{"compound": "CoCu₆ intermetallic", "space_group": "R3̄m", "system": "Ag atom occupying a Cu lattice site (site 1 of 3), 16.7% Ag", "method": "PBEsol", "average DOS within approximately ±0.4 eV of the Fermi level [states/eV per atom]": 0.520, "spin polarization near the Fermi level [%]": -39.70, "total spin magnetic moment of the cell [Bohr magnetons]": 1.578, "largest atomic spin magnetic moment [Bohr magnetons]": 1.620}
{"compound": "HfSnTe2", "space_group": "P4mm", "method": "BEEF-vdW", "average DOS within approximately ±0.4 eV of the Fermi level [states/eV per atom]": 0.678}
{"compound": "FeCo₄Al₃ intermetallic", "space_group": "P4/mmm", "system": "neutral Fe on the Al site (site 1 of 2), 32-atom cell", "method": "PBEsol", "average DOS within approximately ±0.4 eV of the Fermi level [states/eV per atom]": 0.493, "spin polarization near the Fermi level [%]": 2.29, "total spin magnetic moment of the cell [Bohr magnetons]": 25.61, "largest atomic spin magnetic moment [Bohr magnetons]": 2.807}
{"compound": "hafnium tantalum niobium carbide Hf₃Ta₄NbC₈", "space_group": "P2/m", "system": "P atom occupying a C lattice site (next to 3 Hf, 1 Nb and 2 Ta), 1 in 16", "method": "BEEF-vdW", "average DOS within approximately ±0.4 eV of the Fermi level [states/eV per atom]": 0.293}
{"compound": "Rh5PtAl6", "space_group": "Cmmm", "system": "neutral Rh vacancy (site 3 of 3), 36-atom cell", "method": "SG4", "average DOS within approximately ±0.4 eV of the Fermi level [states/eV per atom]": 0.320}
{"compound": "Fe2Co3Ni3", "space_group": "P-1", "method": "optPBE-vdW", "average DOS within approximately ±0.4 eV of the Fermi level [states/eV per atom]": 1.229, "spin polarization near the Fermi level [%]": -42.64, "largest atomic spin magnetic moment [Bohr magnetons]": 2.303}
{"compound": "Ga₄NAs₃", "space_group": "Amm2", "system": "Si atom occupying a Ga lattice site (next to 2 N), 1 in 16", "method": "optPBE-vdW", "average DOS within approximately ±0.4 eV of the Fermi level [states/eV per atom]": 0.112}
{"compound": "zirconium palladium bismuth antimonide Zr₄Pd₂BiSb₅", "space_group": "I4̄2m", "method": "r2SCAN", "average DOS within approximately ±0.4 eV of the Fermi level [states/eV per atom]": 0.505}
{"compound": "PdIn", "space_group": "C2/m", "system": "Pb substituting for In (next to 5 In and 6 Pd), 1 in 15", "method": "HISS", "average DOS within approximately ±0.4 eV of the Fermi level [states/eV per atom]": 0.288}
{"compound": "hcp Co", "space_group": "P63/mmc", "system": "Ge substituting for Co, 4.17% Ge", "method": "r2SCAN", "average DOS within approximately ±0.4 eV of the Fermi level [states/eV per atom]": 0.811, "spin polarization near the Fermi level [%]": -63.80, "total spin magnetic moment of the cell [Bohr magnetons]": 38.82, "largest atomic spin magnetic moment [Bohr magnetons]": 1.786}
{"compound": "YZr₂Ga₉ intermetallic", "space_group": "P4/mmm", "system": "neutral interstitial C atom, 24-atom cell", "method": "BEEF-vdW", "average DOS within approximately ±0.4 eV of the Fermi level [states/eV per atom]": 0.377}
{"compound": "Zr7TaC4N4", "space_group": "Pm", "system": "Mo substituting for Zr (site 3 of 7), 1 in 21", "method": "r2SCAN+SOC", "average DOS within approximately ±0.4 eV of the Fermi level [states/eV per atom]": 0.293}
{"compound": "Zr₅Pb₃ intermetallic", "space_group": "P6₃/mcm", "method": "HSE06", "average DOS within approximately ±0.4 eV of the Fermi level [states/eV per atom]": 0.480}
{"compound": "L12 MnNi3", "space_group": "Pm-3m", "system": "Cu substituting for Ni, 1 in 24", "method": "r2SCAN", "average DOS within approximately ±0.4 eV of the Fermi level [states/eV per atom]": 0.646, "spin polarization near the Fermi level [%]": -28.40, "total spin magnetic moment of the cell [Bohr magnetons]": 44.01, "largest atomic spin magnetic moment [Bohr magnetons]": 3.635}
{"compound": "Ni2CuSn", "space_group": "P4/mmm", "system": "neutral Ni vacancy, 32-atom cell", "method": "LDA", "average DOS within approximately ±0.4 eV of the Fermi level [states/eV per atom]": 0.541}
{"compound": "Mg₂Pd₈Zn intermetallic", "space_group": "P4/mmm", "system": "Au atom occupying a Mg lattice site, 12.5% Au", "method": "r2SCAN", "average DOS within approximately ±0.4 eV of the Fermi level [states/eV per atom]": 0.710}
{"compound": "TiHf₈ intermetallic", "space_group": "P6/mmm", "method": "HSE06", "average DOS within approximately ±0.4 eV of the Fermi level [states/eV per atom]": 0.650}
{"compound": "tantalum niobium vanadium carbide Ta₄Nb₂VC₇", "space_group": "R3m", "system": "Sn atom occupying a Ta lattice site (site 3 of 4), 8.33% Sn", "method": "PBEsol", "average DOS within approximately ±0.4 eV of the Fermi level [states/eV per atom]": 0.359}
{"compound": "Au₂Cu₃InSn₆ intermetallic", "space_group": "P3̄m1", "method": "HSE06", "average DOS within approximately ±0.4 eV of the Fermi level [states/eV per atom]": 0.349}
{"compound": "scandium hafnium telluride ScHfTe₄", "space_group": "P2/m", "system": "Zr atom occupying a Hf lattice site, 1 in 4", "method": "rVV10", "average DOS within approximately ±0.4 eV of the Fermi level [states/eV per atom]": 0.428}
{"compound": "PbGe3", "space_group": "P-4m2", "system": "neutral Pb interstitial, 32-atom cell", "method": "PBEsol", "remark": "doubtful: the cells may differ in a second way, such as a distortion that only some of them made, so their differences needn't come from the stated change", "average DOS within approximately ±0.4 eV of the Fermi level [states/eV per atom]": 0.392}
{"compound": "Sc2Co3Ga", "space_group": "R-3m", "system": "Ti substituting for Sc, 1 in 8", "method": "HSE06", "average DOS within approximately ±0.4 eV of the Fermi level [states/eV per atom]": 0.517}
{"compound": "magnesium nickel gold nitride MgNi₂AuN", "space_group": "P4/mmm", "system": "Cd atom occupying a Mg lattice site, 1 in 6", "method": "HSE06", "average DOS within approximately ±0.4 eV of the Fermi level [states/eV per atom]": 0.348}
{"compound": "molybdenum phosphide Mo₂P₃", "space_group": "P6̄m2", "system": "neutral P self-interstitial, 35-atom cell", "method": "HISS", "average DOS within approximately ±0.4 eV of the Fermi level [states/eV per atom]": 0.268}
{"compound": "ScFeGa3", "space_group": "Pm-3m", "system": "Si substituting for Ga (10-fold site), 1 in 18", "method": "r2SCAN+rVV10", "average DOS within approximately ±0.4 eV of the Fermi level [states/eV per atom]": 0.434, "spin polarization near the Fermi level [%]": -17.01, "total spin magnetic moment of the cell [Bohr magnetons]": 5.781, "largest atomic spin magnetic moment [Bohr magnetons]": 1.294}
{"compound": "CrPd14Te", "space_group": "P4/mmm", "system": "neutral Te-on-Pd antisite (site 3 of 5), 32-atom cell", "method": "HSE06", "average DOS within approximately ±0.4 eV of the Fermi level [states/eV per atom]": 0.648, "spin polarization near the Fermi level [%]": 3.55, "largest atomic spin magnetic moment [Bohr magnetons]": 3.666}
{"compound": "InB₄Sb₅", "space_group": "Cm", "system": "neutral In on the Sb site (next to 3 B), 30-atom cell", "method": "r2SCAN", "average DOS within approximately ±0.4 eV of the Fermi level [states/eV per atom]": 0.151}
{"compound": "Ti₃C₂As", "space_group": "P6₃/mmc", "system": "B atom occupying a C lattice site, 1 in 16", "method": "LDA", "average DOS within approximately ±0.4 eV of the Fermi level [states/eV per atom]": 0.438}
{"compound": "zirconium tantalum tungsten carbide Zr₂Ta₂WC₅", "space_group": "Cm", "system": "Hf atom occupying a Zr lattice site (site 2 of 2), 1 in 6", "method": "r2SCAN+SOC", "average DOS within approximately ±0.4 eV of the Fermi level [states/eV per atom]": 0.281}
{"compound": "tantalum tungsten molybdenum nitride TaW₃MoN₅", "space_group": "P3m1", "system": "neutral Mo on the W site (site 1 of 3), 40-atom cell", "method": "HSE06", "average DOS within approximately ±0.4 eV of the Fermi level [states/eV per atom]": 0.377}
{"compound": "ScPdCu₄ intermetallic", "space_group": "F4̄3m", "method": "LDA", "average DOS within approximately ±0.4 eV of the Fermi level [states/eV per atom]": 0.541}
{"compound": "ZrCu₄Zn intermetallic", "space_group": "F4̄3m", "system": "neutral vacancy on the Cu sublattice, 24-atom cell", "method": "r2SCAN", "average DOS within approximately ±0.4 eV of the Fermi level [states/eV per atom]": 0.385}